Simulation summary

Calculations on rhombohedral Co1 Mg1 O6 Sr3 (space group R$\bar{3}$c, No. 167) (ferromagnetic (0001) sheets with alternating magnetization) with PBE+U yield a largest spin moment on one atom of 3.307 μB.

Calculations on BaSiCO (space group P3m1) with DFT (PBEsol) (remark: without LO-TO splitting) yield a top optical phonon of 640 cm-1.